Simulation summary

Al3 B1 N4, two-dimensional (2D) nanosheet; PBE+D3(BJ) (remark: doubtful: it includes the strain energy of another functional's geometry); energy of mixing from BN and AlN as such sheets: 196.7 meV/atom
Al1 B1 N2, two-dimensional (2D) nanosheet; PBE+D3 (remark: doubtful: the cell and its end members may not have kept one structure); energy of mixing from BN and AlN as such sheets: 287.3 meV/atom
AlB2N3, sheet; revPBE+D3(BJ) (remark: doubtful: the cell and its end members may not have kept one structure); energy of mixing from BN and AlN as such sheets: 123.0 meV/atom
AlB3N4, sheet; PBE+D3 (remark: doubtful: the cell and its end members may not have kept one structure); energy of mixing from BN and AlN as such sheets: 262.8 meV/atom
Al2 B1 N3, two-dimensional (2D) nanosheet; GGA-PBEsol (remark: doubtful: the cell and its end members may not have kept one structure); energy of mixing from BN and AlN as such sheets: 103.5 meV/atom